Calculated properties

* tetragonal ordered Mg₀.₅Cd₀.₅Se in P4̄m2, #115: Boltzmann equation in r2SCAN proportion of κL due to wave-like phonon tunnelling at 300 K (Boltzmann equation, r2SCAN) 0.78 %, ratio of κL in the most conductive direction to that in the least conductive at 300 K (Boltzmann transport, r²SCAN) 1.21, worst-direction phonon thermal conductivity kph at 300 K (Boltzmann transport, r2SCAN) 6.63 W/(m·K), mean relative spectral width of the phonon modes at 300 K from Boltzmann transport theory at the r²SCAN level 1.11 %, average κL at 300 K (BTE, r2SCAN) 7.57 W/(m·K)